Computed values

Compound  Case  Theory  Remark  Result
zincblende GaAs  magnesium–vacancy defect pair (Mg_Ga–Vac_As), charge +2, atom: As with 3 Ga at 2.42 to 2.45 Å and 1 Mg at 2.49 Å, 2.5 Å from the defect  DFT-r2SCAN  -  ground-state Bader charge of As -0.99 e; change in As Bader charge relative to the perfect crystal -0.32 e
bare In0.5Ga0.5As(110)  surface As atom (bonded to Ga, and to O and Ru of the adsorbate; 1.5 Å above the adsorbate-free surface's top heavy atom) beside intact adsorbed RuO4, coverage 0.69 per nm²  r²SCAN on r²SCAN+rVV10 geometries  the alloy is an ordered stand-in; a bond of the surface opens  Bader charge on As in the ground state 0.34 e